Relaxed structures from a DFT study of interstitial He at the Si core of the basal 90° Shockley partial in SiC (P63mc)

They can include metastable forms and reference structures, such as a clean host or a free molecule. Learned potentials proposed many of the starting structures, and made any amorphous part.

The defect in the dipole's cell (C448HeSi448, charge +2), relaxed in r2SCAN:
897
Lattice="19.5527 -20.1928 -1.5565 17.7566 20.1928 1.5522 0 0 12.3107" pbc="T T T"
C 8.89 -5.502 -0.065
C 17.578 -17.966 -0.007
Si 19.375 -17.34 -0.005
C 19.452 -15.449 -0.009
Si 15.941 -14.791 -0.006
Si 21.244 -14.823 -0.011
C 15.968 -12.905 -0.01
C 21.282 -12.921 -0.014
Si 14.206 -12.27 -0.01
Si 19.512 -12.287 -0.012
Si 24.853 -12.312 -0.022
C 14.204 -10.401 -0.014
C 19.52 -10.396 -0.013
C 24.865 -10.399 -0.017
Si 12.429 -9.786 -0.015
Si 17.742 -9.765 -0.013
Si 23.084 -9.757 -0.015
Si 28.433 -9.768 -0.019
C 12.412 -7.915 -0.021
C 17.721 -7.873 -0.013
C 23.078 -7.843 -0.014
C 28.444 -7.834 -0.014
Si 8.883 -7.349 -0.037
Si 14.171 -7.281 -0.014
Si 19.49 -7.242 -0.013
Si 24.86 -7.202 -0.014
Si 30.239 -7.22 -0.018
C 14.131 -5.405 -0.012
C 19.438 -5.351 -0.012
C 24.836 -5.282 -0.011
C 30.268 -5.298 -0.02
Si 10.645 -4.885 -0.022
Si 5.41 -4.81 -0.023
Si 15.875 -4.748 -0.01
Si 21.202 -4.709 -0.015
Si 32.096 -4.716 -0.01
Si 26.625 -4.621 0.019
C 10.654 -3.055 -0.012
C 5.491 -2.925 -0.02
C 15.776 -2.857 -0.004
C 21.09 -2.811 -0.019
C 32.196 -2.807 -0.009
Si 13.989 -2.254 -0.001
Si 3.792 -2.237 0.011
Si 19.265 -2.199 -0.012
Si 30.431 -2.18 -0.018
Si 24.655 -2.125 -0.003
C 13.786 -0.367 0.024
C 19.061 -0.313 -0.009
C 30.705 -0.251 -0.002
C 36.008 -0.305 0.001
C 26.586 -2.662 0.064
C 4.053 -0.345 0.072
Si 5.934 0.244 0.122
Si 11.991 0.229 0.068
Si 27.166 0.589 0.391
Si 9.406 0.204 1.2
C 8.073 -3.026 1.36
Si 25.074 0.546 1.404
C 8.967 2.095 1.411
C 20.23 -17.98 1.537
C 22.117 -15.466 1.53
C 16.804 -15.433 1.531
Si 23.92 -14.852 1.521
Si 18.586 -14.806 1.529
C 13.324 -12.881 1.529
C 18.621 -12.912 1.527
C 23.952 -12.939 1.519
Si 16.857 -12.278 1.528
Si 22.178 -12.296 1.524
C 11.548 -10.408 1.525
C 16.859 -10.398 1.526
C 22.19 -10.394 1.524
C 27.539 -10.41 1.519
Si 9.772 -9.801 1.521
Si 15.084 -9.774 1.526
Si 20.409 -9.762 1.526
Si 25.76 -9.758 1.521
C 9.765 -7.94 1.509
C 15.063 -7.893 1.524
C 20.393 -7.861 1.526
C 25.763 -7.832 1.524
Si 11.53 -7.322 1.524
Si 16.825 -7.256 1.526
Si 22.168 -7.227 1.525
Si 27.55 -7.194 1.528
C 6.257 -5.454 1.514
C 11.51 -5.463 1.527
C 16.774 -5.371 1.528
C 22.123 -5.329 1.525
C 27.559 -5.265 1.538
Si 8.03 -4.874 1.455
Si 13.243 -4.786 1.526
Si 18.527 -4.727 1.527
Si 23.894 -4.679 1.525
Si 29.388 -4.666 1.532
C 2.889 -2.87 1.542
C 13.169 -2.896 1.538
C 18.416 -2.833 1.528
C 23.787 -2.779 1.521
C 29.462 -2.758 1.534
Si 6.374 -2.357 1.525
Si 11.397 -2.31 1.523
Si 16.61 -2.217 1.536
Si 21.942 -2.177 1.522
Si 33.136 -2.189 1.542
C 21.711 -0.292 1.514
C 33.38 -0.29 1.532
Si 19.897 0.33 1.529
Si 35.181 0.336 1.54
C 14.383 2.177 1.546
C 19.726 2.221 1.534
C 24.907 2.393 1.546
Si 5.183 2.797 1.544
Si 10.753 2.756 1.512
Si 16.152 2.821 1.541
Si 21.463 2.87 1.533
C 5.247 4.697 1.534
C 10.687 4.659 1.528
C 16.067 4.712 1.538
C 21.395 4.752 1.539
C 31.919 4.78 1.548
Si 7.056 5.306 1.506
Si 12.469 5.313 1.536
Si 17.835 5.356 1.538
Si 23.14 5.413 1.547
C 7.076 7.229 1.524
C 12.443 7.225 1.537
C 17.798 7.251 1.539
C 23.117 7.288 1.543
C 28.424 7.326 1.542
Si 10.654 7.849 1.535
Si 16.012 7.868 1.539
Si 21.338 7.892 1.54
Si 26.648 7.925 1.546
C 10.658 9.769 1.539
C 16.007 9.763 1.541
C 21.328 9.768 1.54
C 26.643 9.781 1.536
Si 14.23 10.397 1.541
Si 19.557 10.398 1.541
Si 24.866 10.39 1.537
C 14.253 12.306 1.544
C 19.572 12.288 1.543
C 24.866 12.254 1.533
Si 16.043 12.925 1.545
Si 21.348 12.901 1.54
C 16.098 14.822 1.549
C 21.39 14.782 1.542
Si 17.896 15.447 1.549
Si 27.656 -2.097 1.619
C 11.156 -0.421 1.589
C 1.343 -0.317 1.555
C 16.396 -0.332 1.553
Si 3.154 0.303 1.57
Si 14.571 0.285 1.579
Si 29.939 0.402 1.577
C 3.351 2.194 1.552
C 30.084 2.289 1.568
Si 31.862 2.902 1.559
Si 26.649 3.017 1.609
C 26.66 4.86 1.572
Si 28.421 5.47 1.553
C 18.006 17.345 1.556
Si 16.262 17.989 1.556
C 6.744 -0.521 1.757
C 28.147 -0.215 1.756
C 8.278 -0.526 2.47
Si 8.809 -2.356 2.904
Si 8.883 -7.336 3.043
C 8.879 -5.477 3.018
Si 10.619 -4.829 3.047
Si 24.681 -2.123 3.035
C 30.826 -0.252 3.047
C 24.413 -0.236 2.987
Si 22.55 0.365 3.039
Si 7.942 2.718 2.97
C 7.953 4.641 3.024
C 17.572 -17.965 3.073
Si 19.368 -17.34 3.074
C 19.449 -15.448 3.069
Si 15.95 -14.778 3.07
Si 21.241 -14.822 3.067
C 15.975 -12.897 3.068
C 21.28 -12.92 3.063
Si 14.209 -12.272 3.069
Si 19.511 -12.287 3.066
Si 24.854 -12.314 3.056
C 14.206 -10.403 3.066
C 19.519 -10.396 3.065
C 24.866 -10.4 3.06
Si 12.432 -9.791 3.063
Si 17.742 -9.766 3.066
Si 23.084 -9.759 3.063
Si 28.433 -9.766 3.06
C 12.418 -7.925 3.058
C 17.72 -7.874 3.065
C 23.077 -7.845 3.064
C 28.443 -7.833 3.068
Si 14.174 -7.282 3.061
Si 19.489 -7.242 3.065
Si 24.858 -7.205 3.063
Si 30.237 -7.215 3.072
C 14.135 -5.406 3.061
C 19.437 -5.352 3.066
C 24.833 -5.289 3.062
C 30.265 -5.293 3.082
Si 5.411 -4.816 3.064
Si 15.875 -4.746 3.067
Si 21.2 -4.709 3.063
Si 32.092 -4.707 3.075
Si 26.621 -4.631 3.068
C 5.496 -2.939 3.072
C 10.576 -2.936 3.053
C 15.773 -2.853 3.073
C 21.086 -2.814 3.061
C 32.187 -2.807 3.083
C 26.571 -2.691 3.071
Si 3.787 -2.247 3.082
Si 13.98 -2.248 3.082
Si 19.264 -2.2 3.067
Si 30.42 -2.121 3.078
C 13.702 -0.366 3.136
C 3.97 -0.349 3.113
C 19.056 -0.315 3.064
C 36.005 -0.304 3.089
Si 5.766 0.241 3.147
Si 0.51 0.321 3.1
Si 17.249 0.312 3.079
Si 32.572 0.361 3.075
C 6.067 2.131 3.067
C 11.663 2.119 3.083
C 17.071 2.204 3.077
C 22.351 2.249 3.074
C 32.71 2.253 3.085
C 27.523 2.391 3.146
Si 2.489 2.831 3.095
Si 13.453 2.781 3.086
Si 18.822 2.845 3.072
Si 24.059 2.94 3.095
Si 34.49 2.874 3.084
Si 29.275 3.01 3.102
C 13.377 4.68 3.077
C 18.74 4.73 3.075
C 24.027 4.807 3.095
C 29.298 4.855 3.085
Si 9.758 5.276 3.062
Si 15.156 5.334 3.078
Si 20.495 5.378 3.077
Si 31.07 5.444 3.086
Si 25.773 5.461 3.104
C 9.757 7.206 3.072
C 15.122 7.237 3.078
C 20.462 7.264 3.078
C 25.767 7.32 3.088
Si 7.977 7.859 3.066
Si 13.333 7.856 3.078
Si 18.681 7.88 3.078
Si 23.989 7.914 3.082
Si 29.31 7.927 3.082
C 13.333 9.764 3.08
C 18.672 9.766 3.079
C 23.982 9.775 3.077
Si 11.554 10.411 3.079
Si 16.898 10.397 3.08
Si 22.209 10.395 3.078
C 11.571 12.337 3.083
C 16.92 12.296 3.083
C 22.217 12.273 3.078
Si 13.371 12.94 3.084
Si 18.701 12.917 3.083
Si 23.99 12.873 3.072
C 13.418 14.843 3.089
C 18.755 14.808 3.086
Si 20.541 15.428 3.084
Si 15.23 15.458 3.089
C 15.338 17.36 3.095
Si 18.915 17.978 3.097
Si 11.821 0.22 3.184
Si 27.87 0.584 3.451
Si 8.34 0.214 4.292
C 8.058 -3.005 4.494
Si 29.968 0.543 4.49
C 8.796 2.081 4.501
C 20.225 -17.979 4.613
Si 22.037 -17.359 4.613
C 22.116 -15.464 4.604
C 16.8 -15.436 4.61
Si 23.919 -14.85 4.596
Si 18.584 -14.808 4.609
C 13.32 -12.889 4.607
C 18.62 -12.914 4.606
C 23.951 -12.939 4.595
Si 16.857 -12.279 4.607
Si 22.178 -12.296 4.601
C 11.549 -10.409 4.602
C 16.859 -10.398 4.606
C 22.19 -10.395 4.602
C 27.538 -10.412 4.596
Si 9.773 -9.802 4.596
Si 15.084 -9.773 4.604
Si 20.409 -9.762 4.604
Si 25.76 -9.759 4.599
C 9.766 -7.942 4.582
C 15.062 -7.891 4.603
C 20.393 -7.86 4.604
C 25.761 -7.832 4.603
Si 11.529 -7.319 4.587
Si 16.824 -7.256 4.604
Si 22.169 -7.225 4.603
Si 27.545 -7.189 4.607
C 6.258 -5.46 4.596
C 11.509 -5.457 4.58
C 16.773 -5.371 4.605
C 22.127 -5.324 4.602
C 27.536 -5.248 4.617
Si 8.022 -4.865 4.554
Si 13.249 -4.797 4.601
Si 18.527 -4.727 4.605
Si 23.902 -4.673 4.599
Si 29.34 -4.617 4.605
C 2.892 -2.864 4.623
C 13.184 -2.918 4.609
C 18.415 -2.833 4.606
C 23.812 -2.764 4.59
C 29.337 -2.633 4.604
Si 11.416 -2.363 4.623
Si 6.378 -2.297 4.608
Si 16.612 -2.217 4.612
Si 21.948 -2.174 4.595
Si 33.134 -2.182 4.615
C 1.355 -0.317 4.649
C 16.41 -0.331 4.618
C 21.703 -0.292 4.573
C 33.362 -0.286 4.625
Si 14.596 0.287 4.636
Si 19.892 0.33 4.596
Si 35.163 0.337 4.628
Si 25.106 0.395 4.582
C 3.365 2.189 4.637
C 14.399 2.18 4.619
C 19.719 2.221 4.611
C 24.952 2.291 4.624
C 30.14 2.392 4.626
Si 10.683 2.683 4.596
Si 5.202 2.782 4.628
Si 16.16 2.824 4.616
Si 21.454 2.87 4.609
Si 31.893 2.942 4.623
C 10.654 4.618 4.607
C 5.254 4.687 4.615
C 16.072 4.713 4.615
C 21.39 4.753 4.615
C 26.657 4.845 4.644
C 31.938 4.809 4.622
Si 7.063 5.292 4.586
Si 12.451 5.293 4.613
Si 17.837 5.357 4.615
Si 23.132 5.427 4.62
Si 28.421 5.459 4.63
C 7.079 7.221 4.601
C 12.435 7.214 4.615
C 17.799 7.251 4.617
C 23.112 7.296 4.62
C 28.424 7.321 4.623
Si 10.652 7.85 4.612
Si 16.013 7.868 4.617
Si 21.335 7.896 4.618
Si 26.649 7.926 4.623
C 10.657 9.77 4.616
C 16.008 9.764 4.618
C 21.326 9.77 4.617
C 26.643 9.78 4.613
Si 14.231 10.399 4.619
Si 19.556 10.398 4.619
Si 24.867 10.392 4.614
C 14.253 12.307 4.622
C 19.571 12.288 4.621
C 24.867 12.259 4.61
Si 16.043 12.925 4.623
Si 21.347 12.9 4.619
C 16.099 14.822 4.627
C 21.389 14.781 4.621
Si 17.896 15.448 4.627
C 18.007 17.348 4.636
Si 16.262 17.99 4.637
Si 27.383 -2.073 4.66
C 6.594 -0.402 4.688
Si 3.181 0.298 4.671
Si 26.655 2.994 4.66
C 11.026 -0.534 4.833
C 26.877 -0.235 4.78
C 9.484 -0.554 5.51
Si 8.976 -2.385 5.968
C 19.449 -15.45 6.148
Si 15.938 -14.792 6.146
Si 21.243 -14.824 6.145
C 15.966 -12.907 6.145
C 21.281 -12.922 6.142
Si 14.204 -12.273 6.144
Si 19.511 -12.288 6.143
Si 24.852 -12.313 6.133
C 14.203 -10.404 6.143
C 19.52 -10.396 6.143
C 24.865 -10.4 6.138
Si 12.429 -9.787 6.14
Si 17.742 -9.765 6.143
Si 23.083 -9.759 6.14
Si 28.433 -9.769 6.135
C 12.412 -7.916 6.135
C 17.721 -7.873 6.143
C 23.076 -7.846 6.142
C 28.443 -7.836 6.141
Si 8.883 -7.349 6.118
Si 14.171 -7.281 6.141
Si 19.49 -7.242 6.143
Si 24.857 -7.205 6.141
Si 30.236 -7.218 6.134
C 8.891 -5.502 6.09
C 14.131 -5.405 6.144
C 19.438 -5.351 6.143
C 24.829 -5.288 6.145
C 30.262 -5.294 6.13
Si 10.645 -4.885 6.134
Si 5.41 -4.81 6.133
Si 15.875 -4.748 6.145
Si 21.201 -4.708 6.14
Si 32.084 -4.7 6.142
C 10.654 -3.055 6.144
C 5.491 -2.925 6.136
C 21.089 -2.81 6.137
C 32.161 -2.789 6.141
Si 19.265 -2.198 6.144
Si 30.378 -2.121 6.125
C 19.061 -0.312 6.146
C 24.244 -0.258 6.097
C 30.642 -0.223 6.097
Si 22.486 0.357 6.123
Si 32.494 0.372 6.131
C 11.689 2.121 6.139
C 22.341 2.249 6.144
Si 7.953 2.722 6.089
Si 13.465 2.793 6.149
Si 24.049 2.948 6.139
C 7.957 4.644 6.123
Si 9.759 5.28 6.142
C 9.758 7.208 6.149
Si 7.977 7.859 6.143
C 17.567 -17.966 6.15
Si 19.369 -17.341 6.151
Si 26.616 -4.635 6.174
C 15.776 -2.857 6.151
C 26.562 -2.692 6.227
Si 13.989 -2.254 6.154
Si 3.792 -2.237 6.167
Si 24.64 -2.122 6.157
C 13.787 -0.366 6.178
C 4.054 -0.345 6.229
C 35.996 -0.305 6.166
Si 11.992 0.229 6.223
Si 0.497 0.323 6.176
Si 17.241 0.311 6.161
C 6.098 2.14 6.183
C 17.068 2.203 6.158
C 32.694 2.254 6.162
C 27.507 2.365 6.21
Si 18.821 2.843 6.153
Si 34.482 2.87 6.162
Si 29.265 2.96 6.166
C 13.382 4.687 6.152
C 18.74 4.729 6.155
C 24.023 4.811 6.151
C 29.289 4.823 6.169
Si 15.159 5.337 6.153
Si 20.495 5.377 6.155
Si 31.062 5.431 6.159
Si 25.771 5.462 6.169
C 15.124 7.239 6.155
C 20.462 7.264 6.157
C 25.766 7.32 6.163
Si 13.334 7.855 6.153
Si 18.68 7.879 6.156
Si 23.988 7.914 6.159
Si 29.31 7.926 6.159
C 13.334 9.762 6.155
C 18.672 9.766 6.157
C 23.982 9.775 6.154
Si 11.556 10.407 6.155
Si 16.898 10.397 6.158
Si 22.209 10.395 6.156
C 11.576 12.328 6.159
C 16.92 12.297 6.161
C 22.217 12.273 6.156
Si 13.372 12.94 6.162
Si 18.701 12.918 6.161
Si 23.991 12.87 6.151
C 13.42 14.844 6.167
C 18.755 14.809 6.165
Si 20.542 15.431 6.163
Si 15.229 15.46 6.167
C 15.336 17.361 6.173
Si 18.916 17.979 6.178
Si 5.934 0.244 6.278
Si 27.162 0.553 6.466
Si 9.407 0.204 7.355
C 8.073 -3.026 7.516
Si 8.031 -4.874 7.61
Si 25.058 0.557 7.556
C 8.968 2.095 7.566
C 20.227 -17.981 7.692
C 22.117 -15.466 7.685
C 16.797 -15.435 7.687
Si 23.92 -14.852 7.676
Si 18.584 -14.807 7.685
C 13.319 -12.891 7.685
C 18.619 -12.914 7.683
C 23.952 -12.94 7.675
Si 16.855 -12.281 7.682
Si 22.178 -12.297 7.679
C 11.548 -10.41 7.68
C 16.858 -10.4 7.682
C 22.19 -10.395 7.68
C 27.539 -10.412 7.674
Si 9.772 -9.802 7.677
Si 15.084 -9.775 7.681
Si 20.408 -9.763 7.681
Si 25.76 -9.761 7.676
C 9.765 -7.941 7.664
C 15.063 -7.894 7.679
C 20.392 -7.862 7.682
C 25.762 -7.835 7.679
Si 11.53 -7.322 7.679
Si 16.824 -7.256 7.682
Si 22.167 -7.229 7.68
Si 27.549 -7.201 7.683
C 6.258 -5.454 7.67
C 11.51 -5.463 7.682
C 16.774 -5.371 7.683
C 22.12 -5.33 7.681
C 27.557 -5.274 7.692
Si 13.243 -4.786 7.682
Si 18.527 -4.727 7.682
Si 23.891 -4.682 7.681
Si 29.385 -4.677 7.682
C 2.889 -2.87 7.697
C 13.169 -2.896 7.693
C 18.415 -2.833 7.684
C 23.778 -2.78 7.682
C 29.449 -2.767 7.684
Si 6.374 -2.357 7.68
Si 11.397 -2.31 7.678
Si 16.61 -2.217 7.692
Si 21.935 -2.177 7.681
Si 33.111 -2.188 7.686
Si 27.652 -2.133 7.725
C 11.157 -0.421 7.745
C 1.342 -0.317 7.711
C 16.395 -0.331 7.709
C 21.699 -0.291 7.679
C 33.314 -0.285 7.684
Si 3.154 0.303 7.725
Si 14.57 0.285 7.734
Si 19.891 0.331 7.69
Si 35.153 0.339 7.697
Si 29.913 0.408 7.666
C 3.351 2.194 7.708
C 14.383 2.177 7.702
C 19.724 2.221 7.692
C 30.077 2.283 7.708
C 24.9 2.401 7.694
Si 5.183 2.796 7.699
Si 10.753 2.756 7.668
Si 16.152 2.821 7.697
Si 21.46 2.872 7.687
Si 31.857 2.901 7.696
Si 26.636 3.031 7.71
C 5.247 4.697 7.69
C 10.687 4.659 7.683
C 16.067 4.712 7.694
C 21.394 4.753 7.695
C 31.914 4.777 7.701
C 26.658 4.864 7.719
Si 7.056 5.306 7.662
Si 12.469 5.313 7.691
Si 17.835 5.356 7.693
Si 23.138 5.415 7.699
Si 28.422 5.464 7.701
C 7.076 7.228 7.679
C 12.443 7.224 7.693
C 17.798 7.251 7.695
C 23.117 7.289 7.698
C 28.425 7.322 7.7
Si 10.654 7.848 7.69
Si 16.012 7.868 7.695
Si 21.337 7.893 7.696
Si 26.648 7.925 7.701
C 10.658 9.768 7.693
C 16.007 9.763 7.697
C 21.328 9.768 7.695
C 26.644 9.78 7.691
Si 14.23 10.397 7.696
Si 19.557 10.398 7.696
Si 24.866 10.389 7.693
C 14.253 12.306 7.7
C 19.572 12.288 7.698
C 24.866 12.254 7.688
Si 16.042 12.926 7.701
Si 21.348 12.901 7.696
C 16.097 14.823 7.705
C 21.39 14.782 7.698
Si 17.895 15.448 7.705
C 18.003 17.347 7.714
Si 16.256 17.99 7.712
C 28.158 -0.256 7.809
C 6.746 -0.522 7.913
C 8.277 -0.526 8.625
Si 8.809 -2.356 9.059
Si 7.942 2.718 9.125
C 17.568 -17.966 9.227
Si 19.369 -17.34 9.228
C 19.448 -15.449 9.224
Si 15.946 -14.784 9.227
Si 21.241 -14.822 9.222
C 15.969 -12.903 9.223
C 21.28 -12.921 9.219
Si 14.205 -12.275 9.224
Si 19.51 -12.287 9.221
Si 24.854 -12.315 9.211
C 14.205 -10.407 9.22
C 19.519 -10.396 9.22
C 24.866 -10.401 9.216
Si 12.431 -9.791 9.218
Si 17.741 -9.767 9.221
Si 23.084 -9.759 9.218
Si 28.433 -9.769 9.216
C 12.419 -7.926 9.213
C 17.72 -7.875 9.221
C 23.077 -7.846 9.219
C 28.443 -7.836 9.223
Si 8.883 -7.336 9.198
Si 14.174 -7.282 9.216
Si 19.489 -7.243 9.221
Si 24.858 -7.208 9.218
Si 30.238 -7.224 9.224
C 8.879 -5.478 9.173
C 14.134 -5.406 9.217
C 19.436 -5.352 9.222
C 24.833 -5.291 9.217
C 30.267 -5.306 9.23
Si 5.411 -4.816 9.219
Si 10.619 -4.829 9.202
Si 15.874 -4.746 9.222
Si 21.199 -4.711 9.22
Si 32.089 -4.711 9.227
Si 26.621 -4.642 9.219
C 5.497 -2.939 9.227
C 10.576 -2.936 9.209
C 15.772 -2.853 9.229
C 21.083 -2.815 9.219
C 32.174 -2.799 9.236
C 26.572 -2.694 9.207
Si 3.787 -2.247 9.236
Si 13.98 -2.247 9.237
Si 19.262 -2.2 9.224
Si 30.392 -2.166 9.236
Si 24.677 -2.13 9.189
C 19.051 -0.315 9.223
C 30.683 -0.254 9.232
C 35.996 -0.304 9.237
C 24.423 -0.234 9.155
Si 17.246 0.312 9.236
Si 22.541 0.368 9.199
Si 32.556 0.379 9.236
C 6.067 2.131 9.222
C 11.662 2.119 9.239
C 17.071 2.204 9.233
C 22.353 2.251 9.229
C 32.689 2.257 9.243
Si 2.488 2.831 9.25
Si 13.452 2.781 9.241
Si 18.821 2.846 9.229
Si 24.057 2.95 9.243
Si 34.486 2.875 9.239
Si 29.268 2.98 9.227
C 7.953 4.641 9.179
C 13.377 4.68 9.232
C 18.74 4.731 9.231
C 29.287 4.825 9.243
Si 9.758 5.276 9.217
Si 15.155 5.334 9.234
Si 20.495 5.378 9.233
Si 31.062 5.432 9.237
C 9.757 7.206 9.227
C 15.122 7.237 9.234
C 20.462 7.265 9.234
C 25.768 7.318 9.243
Si 7.977 7.858 9.222
Si 13.333 7.856 9.234
Si 18.68 7.88 9.233
Si 23.989 7.913 9.237
Si 29.308 7.925 9.238
C 13.333 9.763 9.235
C 18.672 9.766 9.235
C 23.983 9.774 9.232
Si 11.554 10.41 9.232
Si 16.898 10.397 9.235
Si 22.209 10.395 9.234
C 11.571 12.336 9.234
C 16.92 12.297 9.238
C 22.217 12.273 9.234
Si 13.369 12.943 9.237
Si 18.701 12.918 9.238
Si 23.991 12.872 9.227
C 13.413 14.849 9.239
C 18.755 14.808 9.242
Si 20.541 15.428 9.239
Si 15.225 15.462 9.242
C 15.322 17.367 9.247
C 13.701 -0.366 9.291
C 3.972 -0.349 9.267
Si 5.767 0.241 9.301
Si 11.821 0.22 9.339
Si 0.507 0.321 9.252
Si 27.553 0.582 9.321
C 27.495 2.38 9.269
C 24.027 4.811 9.25
Si 25.773 5.46 9.256
Si 18.914 17.978 9.252
Si 8.34 0.214 10.447
C 8.058 -3.005 10.649
C 9.766 -7.943 10.737
Si 11.529 -7.319 10.742
C 11.508 -5.457 10.735
Si 8.022 -4.865 10.709
C 23.815 -2.765 10.744
C 21.703 -0.293 10.729
Si 25.114 0.426 10.737
C 8.796 2.081 10.656
Si 7.063 5.292 10.741
C 20.227 -17.979 10.765
Si 22.039 -17.359 10.767
C 22.116 -15.464 10.759
C 16.8 -15.435 10.765
Si 23.919 -14.85 10.751
Si 18.585 -14.807 10.764
C 13.32 -12.89 10.764
C 18.62 -12.913 10.761
C 23.952 -12.939 10.75
Si 16.855 -12.28 10.763
Si 22.178 -12.296 10.756
C 11.549 -10.409 10.757
C 16.858 -10.399 10.76
C 22.19 -10.394 10.757
C 27.538 -10.412 10.752
Si 9.773 -9.803 10.752
Si 15.084 -9.773 10.759
Si 20.409 -9.761 10.759
Si 25.76 -9.76 10.755
C 15.062 -7.891 10.757
C 20.394 -7.86 10.759
C 25.761 -7.832 10.758
Si 16.824 -7.256 10.759
Si 22.17 -7.226 10.758
Si 27.544 -7.191 10.762
C 6.258 -5.46 10.751
C 16.773 -5.371 10.761
C 22.128 -5.325 10.758
C 27.539 -5.249 10.771
Si 13.249 -4.797 10.756
Si 18.526 -4.727 10.761
Si 23.904 -4.674 10.755
Si 29.352 -4.643 10.757
C 2.892 -2.865 10.776
C 13.183 -2.918 10.765
C 18.413 -2.834 10.763
C 29.367 -2.69 10.753
Si 11.416 -2.363 10.779
Si 6.378 -2.298 10.763
Si 16.611 -2.217 10.768
Si 21.948 -2.176 10.75
Si 33.137 -2.19 10.766
Si 27.41 -2.112 10.776
C 6.594 -0.402 10.843
C 1.357 -0.318 10.799
C 16.408 -0.332 10.774
C 33.352 -0.286 10.773
Si 3.182 0.298 10.824
Si 14.595 0.287 10.792
Si 19.89 0.33 10.752
Si 35.17 0.337 10.777
Si 30.202 0.548 10.776
C 3.365 2.188 10.791
C 14.398 2.18 10.775
C 19.721 2.221 10.766
C 24.955 2.301 10.777
C 30.09 2.348 10.79
Si 10.683 2.683 10.751
Si 5.203 2.782 10.783
Si 16.16 2.824 10.772
Si 21.456 2.872 10.766
Si 31.894 2.939 10.786
Si 26.656 2.994 10.834
C 10.654 4.618 10.763
C 5.254 4.687 10.77
C 16.072 4.713 10.771
C 21.392 4.754 10.771
C 26.66 4.839 10.796
C 31.921 4.797 10.781
Si 12.451 5.293 10.768
Si 17.837 5.358 10.771
Si 23.133 5.427 10.778
Si 28.422 5.453 10.789
C 7.079 7.22 10.757
C 12.435 7.213 10.77
C 17.799 7.252 10.772
C 23.113 7.296 10.776
C 28.425 7.314 10.778
Si 10.652 7.849 10.767
Si 16.013 7.869 10.772
Si 21.335 7.896 10.773
Si 26.649 7.923 10.779
C 10.658 9.769 10.77
C 16.008 9.764 10.773
C 21.327 9.77 10.773
C 26.644 9.777 10.769
Si 14.231 10.399 10.773
Si 19.556 10.398 10.774
Si 24.867 10.39 10.77
C 14.253 12.308 10.775
C 19.571 12.287 10.776
C 24.868 12.258 10.765
Si 16.043 12.926 10.776
Si 21.347 12.9 10.774
C 16.097 14.824 10.779
C 21.389 14.78 10.776
Si 17.895 15.449 10.781
C 18.003 17.349 10.788
Si 16.257 17.991 10.786
C 27.039 -0.198 10.873
C 11.026 -0.534 10.988
C 9.483 -0.554 11.666
Si 8.976 -2.385 12.123
He 28.664 -1.039 12.146
C 24.277 -0.259 12.239
Si 7.953 2.722 12.244
Si 0.504 0.323 12.326
Si 17.241 0.311 12.316
Si 22.501 0.358 12.269
Si 32.564 0.374 12.323
C 6.098 2.14 12.338
C 11.689 2.12 12.294
C 17.069 2.203 12.313
C 22.349 2.248 12.299
C 32.695 2.256 12.321
Si 13.464 2.793 12.305
Si 18.822 2.843 12.308
Si 24.056 2.949 12.309
Si 34.49 2.875 12.322
C 7.957 4.644 12.279
C 13.382 4.687 12.307
C 18.74 4.729 12.31
C 24.026 4.81 12.309
C 29.29 4.82 12.328
Si 9.759 5.28 12.297
Si 15.158 5.337 12.308
Si 20.496 5.377 12.311
Si 31.06 5.432 12.326
Si 25.776 5.455 12.333
C 9.758 7.208 12.304
C 15.124 7.239 12.31
C 20.462 7.264 12.312
C 25.768 7.315 12.318
Si 7.977 7.858 12.299
Si 13.334 7.855 12.308
Si 18.68 7.879 12.312
Si 23.99 7.911 12.315
Si 29.309 7.926 12.315
C 13.334 9.762 12.31
C 18.672 9.766 12.313
C 23.983 9.774 12.31
Si 11.556 10.406 12.311
Si 16.898 10.397 12.313
Si 22.21 10.394 12.311
C 11.576 12.326 12.314
C 16.919 12.297 12.315
C 22.217 12.272 12.311
Si 13.372 12.937 12.315
Si 18.701 12.918 12.315
Si 23.991 12.869 12.306
C 13.421 14.842 12.318
C 18.754 14.809 12.319
Si 20.542 15.431 12.318
Si 15.231 15.459 12.32
C 15.338 17.362 12.325
Si 18.916 17.979 12.331
C 27.503 2.382 12.384
Si 29.251 2.962 12.364
